Within HSE06, sodium replacing strontium (Na<sub>Sr</sub>) in SrAl<sub>4</sub>O<sub>7</sub> [C2/c, #15] (1/4 substitution) is found to have a substitution energy of 5.5 eV. Zirconium replacing copper (Zr<sub>Cu</sub>) in delafossite CuInO<sub>2</sub> [R-3m, #166] (1/13 substitution) was studied in HSE06 (remark: doubtful: it includes the strain energy of another functional's geometry), where its substitution energy equals 0.2 eV. Within HSE06+D3(BJ), lead replacing bismuth (Pb<sub>Bi</sub>) (site 2 of 3) in Bi<sub>3</sub>SbSe<sub>3</sub>Te<sub>3</sub> [Cm, #8] (1/9 substitution) (remark: doubtful: it includes the strain energy of another functional's geometry) is found to have a substitution energy of 0.2 eV. Zr substituting for In in InBi [P4/nmm] (1 in 16) was studied in PET-OMat-S (machine-learned potential), where its substitution energy equals 0.2 eV. Scandium replacing tantalum (Sc<sub>Ta</sub>) (14-fold site) in Zr<sub>2</sub>Ta<sub>3</sub>Ge<sub>4</sub> [P2<sub>1</sub>/c, #14] (1/12 substitution) was studied in PET-MAD-S 1.6 (machine-learned potential), where its substitution energy equals -0.5 eV. Nitrogen replacing sulfur (N<sub>S</sub>) (next to 1 Be and 3 Zn) in BeCdZn<sub>2</sub>S<sub>4</sub> [R3m, #160] (1/16 substitution) was studied in PBEsol, where its substitution energy equals 2.4 eV. Platinum replacing copper (Pt<sub>Cu</sub>) in Rh<sub>4</sub>CuZnGa<sub>2</sub> [P4/mmm, #123] (1/4 substitution) was studied in optB86b-vdW (remark: doubtful: it includes the strain energy of another functional's geometry), where its substitution energy equals 0.6 eV. Nickel replacing cobalt (Ni<sub>Co</sub>) in Y<sub>4</sub>CoCu<sub>3</sub> [Pmm2, #25] (1/4 substitution) was studied in PET-OMat-S (machine-learned potential), where its substitution energy equals -0.6 eV. Within PBEsol, S substituting for O (next to 1 Mg, 2 Sn and 1 Zn) in MgZn3Sn2O8 [C2/m] (1 in 16) is found to have a substitution energy of 3.1 eV. Within HSE06, Ge substituting for Cu in Cu2HgSnS4 [I-42m] (1 in 8) is found to have a substitution energy of 2.6 eV. Germanium replacing oxygen (Ge<sub>O</sub>) (site 1 of 4) in Ba<sub>2</sub>ZnO<sub>3</sub> [C2/c, #15] (1/12 substitution) was studied in r²SCAN, where its substitution energy equals 6.1 eV. Indium replacing tin (In<sub>Sn</sub>) (site 2 of 2) in SrCa<sub>3</sub>Sn<sub>4</sub>O<sub>12</sub> [Pm, #6] (1/8 substitution) was studied in r²SCAN, where its substitution energy equals 2.6 eV. Ag substituting for Ca in CaZnO2 [Pnma] (1 in 8) was studied in r²SCAN, where its substitution energy equals 7.0 eV. Within MS-B86bl, C substituting for O (5-fold site) in YAlO3 [Pnma] (1 in 24) (remark: doubtful: it includes the strain energy of another functional's geometry) is found to have a substitution energy of 8.7 eV. Copper replacing nickel (Cu<sub>Ni</sub>) in NiBiTe [Pmn2<sub>1</sub>, #31] (1/8 substitution) was studied in MACE-MPA-0 (machine-learned potential), where its substitution energy equals 0.5 eV. Carbon replacing nitrogen (C<sub>N</sub>) (site 2 of 4) in YScN<sub>2</sub> [P2/m, #10] (1/12 substitution) was studied in HSE06, where its substitution energy equals 4.3 eV. Strontium replacing rubidium (Sr<sub>Rb</sub>) in RbNa<sub>2</sub>Au<sub>3</sub>Bi<sub>2</sub> [R-3m, #166] (1/4 substitution) was studied in N12, where its substitution energy equals -0.4 eV. Within HSE06, molybdenum replacing scandium (Mo<sub>Sc</sub>) (site 1 of 3) in Sc<sub>4</sub>InBiO [P2<sub>1</sub>/m, #11] (1/16 substitution) (remark: doubtful: it includes the strain energy of another functional's geometry) is found to have a substitution energy of 2.4 eV. Within MS2, tin replacing magnesium (Sn<sub>Mg</sub>) in BaMg<sub>2</sub>Ge<sub>2</sub> [I4/mmm, #139] (1/10 substitution) (remark: doubtful: it includes the strain energy of another functional's geometry) is found to have a substitution energy of 0.5 eV. Within r²SCAN, Ga substituting for Au in CaPd2Au4 [I4/mmm] (1 in 16) is found to have a substitution energy of -0.4 eV. Tin replacing vanadium (Sn<sub>V</sub>) in ScVO<sub>4</sub> [Cmcm, #63] (1/6 substitution) was studied in HSE06, where its substitution energy equals 7.2 eV. Gallium replacing aluminum (Ga<sub>Al</sub>) (site 1 of 2) in In<sub>5</sub>Al<sub>2</sub>Sb<sub>7</sub> [Cm, #8] (1/6 substitution) was studied in r²SCAN, where its substitution energy equals 0.1 eV. Cu substituting for Pt in BaPt2 [Fd-3m] (1 in 16) was studied in LDA (remark: doubtful: it includes the strain energy of another functional's geometry), where its substitution energy equals 1.2 eV. Within r²SCAN, zirconium replacing niobium (Zr<sub>Nb</sub>) (site 2 of 2) in Ta<sub>2</sub>Nb<sub>2</sub>TiC<sub>5</sub> [R3m, #160] (1/8 substitution) is found to have a substitution energy of -0.6 eV. Sulfur replacing chlorine (S<sub>Cl</sub>) (2-fold site) in TaOCl<sub>2</sub>Br [C2/m, #12] (1/12 substitution) was studied in optB88-vdW (remark: doubtful: it includes the strain energy of another functional's geometry), where its substitution energy equals 2.3 eV. Bromine replacing tellurium (Br<sub>Te</sub>) in tetradymite-type Bi<sub>2</sub>Te<sub>2</sub>Se (1/14 substitution) was studied in HSE06+D3(BJ), where its substitution energy equals -0.2 eV. Within PBEsol, gallium replacing gold (Ga<sub>Au</sub>) (site 4 of 5) in Mg<sub>3</sub>Au<sub>12</sub>In [P4/mmm, #123] (1/24 substitution) (remark: doubtful) is found to have a substitution energy of 0.1 eV. Within r²SCAN+rVV10, yttrium replacing calcium (Y<sub>Ca</sub>) in CaScNi<sub>2</sub>Al<sub>4</sub> [Amm2, #38] (1/4 substitution) is found to have a substitution energy of -0.9 eV. Germanium replacing arsenic (Ge<sub>As</sub>) (site 2 of 3) in Ga<sub>7</sub>P<sub>4</sub>As<sub>3</sub> [Cm, #8] (1/9 substitution) was studied in LDA (remark: doubtful: it includes the strain energy of another functional's geometry), where its substitution energy equals 1.2 eV. Within HSE06+D3(BJ), iodine replacing sulfur (I<sub>S</sub>) (site 2 of 2) in 4H-SnS<sub>2</sub> (1/16 substitution) is found to have a substitution energy of 0.8 eV. Oxygen replacing carbon (O<sub>C</sub>) in TiTaC<sub>2</sub> [I4<sub>1</sub>/amd, #141] (1/16 substitution) was studied in LDA (remark: doubtful: it includes the strain energy of another functional's geometry), where its substitution energy equals -4.0 eV. Within HSE06, lanthanum replacing molybdenum (La<sub>Mo</sub>) in majindeite (Mg<sub>2</sub>Mo<sub>3</sub>O<sub>8</sub>) (1/6 substitution) (remark: doubtful: it includes the strain energy of another functional's geometry) is found to have a substitution energy of 0.2 eV.